DFT results

Fe3Si (Fm-3m), Zr substituting for Fe (next to 4 Fe and 4 Si), 1 in 24 / r²SCAN / lattice constant a: 5.707 Å / mean distance from the doped site to its 8 nearest neighbours: 2.633 Å / change in volume per atom: 4.647 %
In2SnBi2 (C2/m, #12), Tl_In (2-fold site), 1 out of 12 / PBEsol / lattice constant a: 9.506 Å / lattice constant b: 5.595 Å / lattice constant c: 11.44 Å / mean distance from the doped site to its 2 nearest neighbours: 3.164 Å / change in volume per atom: 0.339 %
Ta2V2GeSi (P4mm), Nb substituting for Ta (next to 4 Ge and 1 Si), 1 in 8 / r²SCAN / lattice constant a: 3.559 Å / lattice constant c: 7.034 Å / mean distance from the doped site to its 5 nearest neighbours: 2.635 Å / change in volume per atom: 0.131 %
Y2Zn3Ge (Fmmm, #69) / r²SCAN / lattice constant a: 7.394 Å / lattice constant b: 8.638 Å / lattice constant c: 14.94 Å
Ag3Cu2Al3 (R3m, #160), Zn_Al (next to 9 Al and 3 Cu), 1 out of 12 / r²SCAN / lattice constant a: 2.846 Å / lattice constant c: 52.44 Å / mean distance from the doped site to its 12 nearest neighbours: 2.745 Å / change in volume per atom: -0.198 %
ordered MoSe0.75Te1.25 (Pm, #6), Br_Se (site 1 of 3), 1 out of 6 / r2SCAN+rVV10 / lattice constant a: 6.000 Å / lattice constant b: 3.471 Å / lattice constant c: 13.81 Å / mean distance from the doped site to its 3 nearest neighbours: 2.647 Å / change in volume per atom: 0.702 %
Y4PtSe2S (P2/m, #10) / r²SCAN / lattice constant a: 7.088 Å / lattice constant b: 3.984 Å / lattice constant c: 7.127 Å
GeGa4Se7 (Pc, #7), Sb_Se (site 2 of 7), 1 out of 28 / r²SCAN / lattice constant a: 7.618 Å / lattice constant b: 6.856 Å / lattice constant c: 13.03 Å / mean distance from the doped site to its 3 nearest neighbours: 2.610 Å / change in volume per atom: 1.046 %
Hg2SnGeAs4 (I-4), Ga substituting for Hg (site 1 of 2), 1 in 8 / PBEsol / lattice constant a: 6.019 Å / lattice constant c: 11.69 Å / mean distance from the doped site to its 4 nearest neighbours: 2.509 Å / change in volume per atom: -0.493 %
manganese dioxide (MnO2), (001) slab, thickness t ≈ 10 Å / PBEsol (remark: not the ground state) / lattice constant a: 2.837 Å / lattice constant b: 13.35 Å / mean distance to the nearest neighbour: 1.851 Å / height between the outermost atoms: 10.76 Å
Nb8Al (Fmmm, #69) / r²SCAN / lattice constant a: 4.618 Å / lattice constant b: 9.823 Å / lattice constant c: 14.13 Å
Ba2Pd3Ga4Sn (C222, #21), Sr_Ba, 1 out of 6 / PBEsol / lattice constant a: 6.214 Å / lattice constant b: 6.338 Å / lattice constant c: 10.83 Å / mean distance from the doped site to its 17 nearest neighbours: 3.471 Å / change in volume per atom: -1.042 %